Simulation summary

TlNdSe2 (space group R-3m), holes
functional: r²SCAN + SOC
absolute Seebeck coefficient S(T = 300 K) at doping level N = 1e+18 cm⁻³: 332 uV/K
absolute Seebeck coefficient S(T = 300 K) at doping level N = 1e+19 cm⁻³: 151 uV/K
absolute Seebeck coefficient S(T = 300 K) at doping level N = 1e+20 cm⁻³: 45 uV/K